We ran r²SCAN on HSE06 geometries on Ga on Si's site next to interstitial O in 4H-SiC in P63mc (4H polytype, charge 0, spin 1/2, on the quasi-cubic site of Si, about Cs symmetry, nucleus: Si with 4 C at 1.86 to 1.89 Å, 4.46 Å from the atom with the most spin, mean of 2 alike) and found that its Voronoi atomic spin population ρ is 0.008 electrons.

When the Ca_Hf-N_O complex in monoclinic HfO₂ (charge -2, spin 1/2, on the O site with 4 Hf at a mean 2.20 Å, about C1 symmetry, nucleus: Hf with 6 O at 2.08 to 2.24 Å and 1 N at 2.19 Å, 2.19 Å from the atom with the most spin) is calculated with HSE06, the Voronoi atomic spin population ρ is -0.007 electrons, the site-projected net spin of s character (PAW sphere) is -0.001 electrons, the l = 1 component of the spin population in the atom's PAW sphere is -0.001 electrons and the d contribution to the site's PAW-sphere spin magnetisation is -0.008 electrons.